First-principles data

We ran TASK on MgCd2Se2S (space group Cmc21) and found that its calculated excess of the least direct gap over the band gap in TASK is 0.00 eV.
When CdNa2Te2 (space group No. 72) is calculated with TASK, the calculated excess of the least direct gap over the band gap in TASK is 0.51 eV.